{"compound": "Ru (0001), bare", "system": "HfCl4 adsorbed on a full inhibitor layer of hexafluoroacetylacetone (enol) (bound by Hhfac → C5HO2F6* + ½ H2; 2.5 per nm²), less one molecule per cell,, lateral cell area: 1.57 nm²", "method": "r2SCAN+rVV10", "shortest adsorbate–surface Cl–Ru distance (Cl of the adsorbate, Ru of the surface) [Å]": 2.40, "shortest adsorbate–surface Hf–Ru distance (Hf of the adsorbate, Ru of the surface) [Å]": 2.78, "closest Hf···O contact, Hf of the molecule to O of an inhibitor [Å]": 2.09, "height of the precursor Hf atom above the topmost heavy atom of the undisturbed layer [Å]": -1.7, "net QTAIM (Bader) charge of the adsorbed species [e]": 0.20}